According to r²SCAN, SrBe₂(PO₄)₂ in P321 has a volume of 11.9 Å³ per atom.

According to PBE, BaMg4Si2 in P42/mnm has a volume of 23.9 Å³ per atom.